Simulation summary

AgPuF6 in P-31c
functional: r2SCAN+U
mean atoms-in-molecules (AIM) basin volume for Ag: 19.0 Å^3
mean atoms-in-molecules (AIM) basin volume for Pu: 15.1 Å^3
mean atoms-in-molecules (AIM) basin volume for F: 17.2 Å^3

RbNaAl2Si2 in P4mm
functional: r2SCAN meta-GGA
width of the hyperbolic region: 0.21 eV
absorptive part ε_2 of the interband dielectric function averaged from 800 to 2500 nm: 2.2

K5NaCe2(SO4)6 in C2/m
functional: r2SCAN+U
theoretical smallest direct gap: 2.05 eV

RbS2IO8 in C2/m
functional: r2SCAN shifted to the HSE06 gap
direct-transition absorption onset at α = 1 × 10⁴ cm⁻¹: 4.49 eV
theoretical offset of the absorption onset above the band gap: 0.32 eV
direct-transition absorption onset at α = 10 × 10⁴ cm⁻¹: 4.60 eV
α_direct at λ = 589 nm: 0.00 per μm
ideal PCE at 0.5 μm absorber thickness (direct transitions only): 0.0 %

Sr2TiO(PO4)2 in Cc
functional: r2SCAN meta-GGA
electron effective mass: 3.60 m_0

Mg2Ir3PtGe4 in P-4m2
functional: r2SCAN meta-GGA
electronic density of states at the Fermi level N(E_F): 0.38 per eV per atom

La2CoNi2 in Immm
functional: r2SCAN meta-GGA
remark: metallic, and in good metals electrons carry most of the heat
B/G: 5.31
longitudinal speed of sound: 3.40 km s⁻¹
transverse sound velocity: 1.32 km s⁻¹
v_m: 1.50 km s⁻¹
Debye temperature: 165 K
minimum lattice thermal conductivity κ_min: 0.46 W m⁻¹ K⁻¹

Li3AmBr6 in C2
functional: r2SCAN+rVV10 shifted to the HSE06 gap
refractive index in the long-wavelength limit: 1.82
electronic contribution to the dielectric constant: 3.32
index of refraction at 589 nm: 1.87
long-wavelength birefringence: 0.020
birefringence at 589 nm: 0.022
direct-transition absorption onset at α = 1 × 10⁴ cm⁻¹: 2.57 eV